DFT results

formula & space group & functional & E$_{f}$ [eV/atom] \\
\hline
cubic Al$_{2}$Ga$_{2}$C$_{3}$ & F-43m, No. 216 & r²SCAN & 0.16 \\
monoclinic UTl$_{3}$KO$_{5}$ & Cm, No. 8 & r²SCAN & -1.98 \\
LaZnGa & P63mc & r²SCAN & -0.63 \\
CsIrPtSb2 & I-4m2 & r2SCAN+rVV10 & -0.39 \\